DFT results

Calculations on an O atom (bonded to 3 Ga at 1.89 to 1.94 Å) in amorphous InGaZnO4 cooled from the melt at 270 K/ps (quenched sample no. 1, free of defects) with r2SCAN with semicore states (remark: such values missed their lab check; a learned potential made the glass) yield a ¹⁷O quadrupolar coupling constant C_Q of 4.87 MHz.